Calculated properties

| compound | space group | case | theory | remark | result |
|---|---|---|---|---|---|
| NaAlSi | P4/nmm | - | DFT-PBEsol | - | DOS within ~0.4 eV of E_F 0.155 states/eV per atom |
| In4Ga4SbAs3Bi4 | R3m | - | DFT-PBEsol | - | DOS within ~0.4 eV of E_F 0.148 states/eV per atom; ΔH_mix relative to InGaSbBi (R3m) and InGaAsBi (R3m) -2.212 meV per atom |
| SnGe4Si | P3m1 | neutral Ge-on-Si antisite, 24-atom cell | optB86b-vdW | - | DOS within ~0.4 eV of E_F 0.079 states/eV per atom |
| WN | P63mc | point defect C_i (q = 0), 36 atoms/cell | DFT (r2SCAN) | - | DOS within ~0.4 eV of E_F 0.501 states/eV per atom |
| RuIr | P4/mmm | - | WC | doubtful | DOS within ~0.4 eV of E_F 0.959 states/eV per atom |
| Hf3ZrMo2N6 | R3 | - | DFT (LDA) | - | DOS within ~0.4 eV of E_F 0.453 states/eV per atom |
| Al2AsI | Cm | - | r2SCAN+rVV10 | - | DOS within ~0.4 eV of E_F 0.104 states/eV per atom |
| TaVC | P-3m1 | - | LAK | - | DOS within ~0.4 eV of E_F 0.363 states/eV per atom |
| C15 HfZn2 | - | point defect Ta_Hf, with 12.5% tantalum | DFT-PBEsol | - | DOS within ~0.4 eV of E_F 0.888 states/eV per atom |
| MnCoP | Pnma | - | DFT-PBE | - | DOS within ~0.4 eV of E_F 0.514 states/eV per atom; spin polarisation in the vicinity of the Fermi level -15.88 %; largest local spin magnetic moment μ_spin 2.561 Bohr magnetons |
| Hf2NbTi5Si8 | Pmm2 | point defect Na_Hf (site 1 of 2), 1-in-4 replacement | DFT-PBEsol | - | DOS within ~0.4 eV of E_F 0.586 states/eV per atom |
| GaBSb2 | P3m1 | - | WC | - | DOS within ~0.4 eV of E_F 0.090 states/eV per atom |